First-principles data

At the optB88-vdW//r2SCAN+rVV10 level, the reaction Mo(C6H6)(C6H6·H)* + H2 → MoH(C6H6)* + C6H6·H2 on amorphous SiO2 with 4.1 OH per nm², carrying the product of O-H* + Mo(C6H6)2 → O-Mo(C6H6)(C6H6·H)* (simulation cell cross-section 1.45 nm²) (remark: not checked against measurements; a lower path may exist; one patch of a glass that a learned potential made; the precursor's own reaction is doubtful; the saddle covers only part of the step; the slab has a lower form) shows an activation barrier (from the adsorbed state) of 1.01 eV and a transition-state energy (relative to the separated reactants) of 0.90 eV. At the HSE06-D3(BJ)//r2SCAN+rVV10 with a ωB97M-V cluster correction level, the etch step (*Si)3Si(CH3) + H2O(g) + H2O(g) → (*Si)3Si(OH) + CH4(g) + H2O(g) (H2O replacing CH3, with a second H2O as the proton's relay) on CH3-terminated Si(111) (one CH3 per top-layer Si) (supercell cross-section 1.15 nm²) (remark: r2SCAN+rVV10 missed its lab check on barriers) shows an activation barrier (from the adsorbed state) of 3.55 eV, a transition-state energy (relative to the separated reactants) of 3.13 eV and a reverse barrier (from the adsorbed products) of 4.37 eV.